Relaxed structures from a DFT study of O on Se's site in free-standing monolayer 2H-MoSe2

They can include metastable forms and reference structures, such as a clean host or a free molecule. Learned potentials proposed many of the starting structures, and made any amorphous part.

A slab (Mo36OSe71, charge -1, net moment 1 μB), relaxed in HSE06:
108
Lattice="19.6876 0 0 -9.8438 17.05 0 0 0 19" pbc="T T F"
Se -0.004 1.894 7.707
Se 3.276 1.907 7.927
Se 16.409 1.907 7.923
Se -1.651 4.725 7.923
Se 1.65 4.727 7.926
Se -8.218 16.1 7.926
Se 8.215 16.097 7.925
Se 6.56 1.899 7.977
Se 9.842 1.897 7.99
Se 13.126 1.897 7.976
Se 4.929 4.741 7.967
Se 8.205 4.736 7.993
Se 11.482 4.737 7.993
Se 14.758 4.739 7.969
Se -3.284 7.573 7.976
Se -0.001 7.583 7.956
Se 3.283 7.573 7.975
Se 6.565 7.579 7.993
Se 9.843 7.577 7.999
Se 13.123 7.578 7.993
Se -4.926 10.417 7.99
Se -1.644 10.418 7.983
Se 1.641 10.42 7.983
Se 4.923 10.418 7.991
Se 8.203 10.416 7.993
Se 11.485 10.416 7.993
Se -6.569 13.26 7.977
Se -3.283 13.26 7.983
Se -0.003 13.261 7.984
Se 3.28 13.258 7.982
Se 6.566 13.26 7.975
Se 9.842 13.251 7.968
Se -4.92 16.1 7.957
Se -1.641 16.103 7.983
Se 1.638 16.104 7.983
Se 4.915 16.099 7.956
Mo -0.002 0.12 9.503
Mo -1.541 2.782 9.502
Mo 1.532 2.78 9.504
Mo 3.258 0.011 9.573
Mo 6.549 0.003 9.62
Mo 9.842 0.001 9.633
Mo 13.135 0.003 9.619
Mo 16.424 0.012 9.572
Mo 4.898 2.848 9.606
Mo 8.195 2.84 9.635
Mo 11.492 2.839 9.635
Mo 14.79 2.841 9.605
Mo -0.003 5.659 9.572
Mo 3.275 5.662 9.605
Mo 6.557 5.679 9.634
Mo 9.843 5.682 9.644
Mo 13.13 5.68 9.634
Mo 16.418 5.659 9.606
Mo -4.918 8.518 9.635
Mo -1.638 8.512 9.619
Mo 1.638 8.513 9.619
Mo 4.915 8.518 9.635
Mo 8.202 8.525 9.644
Mo 11.484 8.525 9.645
Mo -6.566 11.373 9.635
Mo -3.284 11.365 9.633
Mo -0.002 11.364 9.63
Mo 3.28 11.366 9.632
Mo 6.565 11.375 9.635
Mo 9.844 11.372 9.634
Mo -4.932 14.217 9.62
Mo -1.644 14.209 9.631
Mo 1.641 14.209 9.63
Mo 4.93 14.215 9.618
Mo 8.216 14.225 9.605
Mo 11.467 14.227 9.606
O -0.005 1.894 10.511
Se 3.18 1.904 11.208
Se 16.507 1.902 11.209
Se -1.598 4.643 11.21
Se 1.599 4.646 11.207
Se -0.001 7.536 11.25
Se 4.956 16.123 11.249
Se -8.263 16.185 11.209
Se 8.259 16.183 11.207
Se 6.529 1.896 11.267
Se 9.843 1.893 11.281
Se 13.158 1.894 11.266
Se 4.897 4.724 11.267
Se 8.195 4.73 11.286
Se 11.493 4.731 11.286
Se 14.789 4.721 11.265
Se -3.265 7.547 11.266
Se 3.265 7.547 11.267
Se 6.554 7.573 11.286
Se 9.842 7.577 11.293
Se 13.133 7.571 11.286
Se -4.923 10.419 11.281
Se -1.64 10.405 11.273
Se 1.638 10.407 11.273
Se 4.92 10.419 11.28
Se 8.203 10.428 11.286
Se 11.484 10.428 11.286
Se -6.582 13.288 11.267
Se -3.293 13.269 11.274
Se -0.002 13.261 11.277
Se 3.29 13.267 11.273
Se 6.579 13.289 11.267
Se 9.84 13.287 11.266
Se -4.961 16.124 11.251
Se -1.654 16.107 11.274
Se 1.652 16.108 11.273
